PBEsol ΔSCF on r2SCAN+rVV10 geometries gives a surface Hf atom (bonded to 6 O, and to N of the adsorbate; 0.9 Å below the adsorbate-free surface's top heavy atom) beside the adsorbed product of the step O-H* + O-Hf(NEtMe)3* → (O)2Hf(NEtMe)2* + HNEtMe (earlier: Hf(NEtMe)4 binds at O-H and loses NEtMe as HNEtMe) on hydroxylated monoclinic HfO2(001), with 7.6 bridging OH per nm² (coverage 0.95 per nm²) (remark: its lab check passed, but had no case like this; the product may have lower forms; less sure for a transition metal in a compound) a Hf 4f7/2 core-level shift with respect to the substrate line of -0.07 eV.